Calculated properties

crystal & symmetry & case & theory & strain-induced change in total energy [meV per atom] & shear stress [GPa] \\
\hline
NbO$_5$Ta & Pmm2, No. 25 & [010]–[100] shear strain: +1.8% & PET-MAD-S 1.6+D3(BJ) (machine-learned potential) & 0.244 & 0.326 \\